Simulation summary

crystal  space group  case  theory  remark  result
Pt  Fm-3m  Mo substituting for Pt, 1 in 27  PET-OMAD-S (machine-learned potential)  -  substitutional energy -1.92 eV
ScGeSe3  #36  -  vdW-DF-C09  -  volume 24.0 Å3/atom
FeCl4  Cmmm  neutral Fe interstitial, 30-atom cell, Cl-rich  r2SCAN  doubtful: it includes the strain energy of another functional's geometry  defect formation enthalpy ΔH_f -1.56 eV
NbWB (100) surface  #63  8.1 Å film  SevenNet-l3i5 (machine-learned potential)  -  E_surf 3.73 J/m2
tetragonal perovskite PTO  -  -  DD-r2SCANH  -  computed largest spacing between adjacent energy levels near the Fermi level 3.439 eV; computed energy of the lowest unoccupied state relative to the highest occupied state 3.439 eV
Ta3Zn2N (001) surface  #213  6.9 Å film  GAM  -  vacuum work function 3.92 eV
Ti5Ge3  Fmmm  neutral Ge-on-Ti antisite (14-fold site), 32-atom cell, Ti-rich  MACE-MPA-0 (machine-learned potential)  -  defect formation enthalpy ΔH_f 3.54 eV
MgCd5SeTe5  #6  Br-on-Se substitution, 1 in 4  PET-MAD-S 1.6 (machine-learned potential)  -  substitutional energy -0.01 eV
zinc-blende cadmium telluride  #216  Sr-on-Cd substitution, 1 in 16  HSE06  doubtful: it includes the strain energy of another functional's geometry  substitutional energy -1.71 eV
Al2B3P4As (11-20) surface  #160  6.9 Å film  HSE06  -  EA 4.37 eV
Li4Al3GaSe8  I-4m2  -  PET-MAD-S 1.6 (machine-learned potential)  -  volume 23.0 Å3/atom
Al5As3Sb2 (100) surface  #44  8.3 Å film  r2SCAN  -  EA 4.05 eV
Cu2GeS3  Imm2  Mg substituting for Cu, 1 in 10  r2SCAN  -  lattice parameter a 3.864 angstrom; lattice parameter b 11.13 angstrom; lattice parameter c 5.229 angstrom; ⟨d_NN⟩ (dopant site, 4-fold coordination) 2.436 angstrom; per-atom volume change ΔV/V_0 2.437 %
PtSi3P2  #1  B-on-Si substitution (site 1 of 6), 5.56% B  HSE06  -  computed largest spacing between adjacent energy levels near the Fermi level 0.885 eV; computed energy of the lowest unoccupied state relative to the highest occupied state 0.000 eV
TiRuRhIn (110) surface  #216  6.6 Å film  r2SCAN+SOC  -  electronic DOS in a window of about ±0.2 eV centered on the Fermi energy 0.658 states/eV per atom
Cs2Sr2PAs  P4mm  neutral Sr vacancy, 24-atom cell  LDA  doubtful: the moment doesn't fit the electron count, so bands are partly filled on this k-mesh  total spin moment m_s of the cell 1.865 μ_B; largest atomic spin magnetic moment 0.150 μ_B
Cu2GeTe3 (copper germanium telluride)  #8  Si-on-Te substitution (next to 2 Cu and 2 Ge), 1 in 15  vdW-DF3-opt1  -  electronic DOS in a window of about ±0.4 eV centered on the Fermi energy 0.288 states/eV per atom
La2PdN2  #139  -  SevenNet-l3i5 (machine-learned potential)  -  volume 18.3 Å3/atom
Rh6BSn4  #194  neutral Rh vacancy, 44-atom cell  r2SCAN+SOC  -  electronic DOS in a window of about ±0.4 eV centered on the Fermi energy 0.286 states/eV per atom
KNaZnO2 (001) surface  #15  8.9 Å film  TASK  -  IP 3.31 eV
Ag3AsS4 (silver thioarsenate)  #121  (100) surface plane, 5.6 Å film  HSE06  -  computed energy gap 2.68 eV
MgCdSn4O6  #8  neutral Sn vacancy (site 4 of 4), 36-atom cell  DD-PBE0  doubtful  computed largest spacing between adjacent energy levels near the Fermi level 1.508 eV
NiAgCu4Al2  #160  neutral Al-on-Cu antisite defect (next to 3 Ag, 6 Al, 2 Cu and 3 Ni), 32-atom cell  PBEsol  -  electronic DOS in a window of about ±0.4 eV centered on the Fermi energy 0.307 states/eV per atom
La2NiAgZn (010) surface  #11  6.7 Å film  r2SCAN  -  electronic DOS in a window of about ±0.2 eV centered on the Fermi energy 0.813 states/eV per atom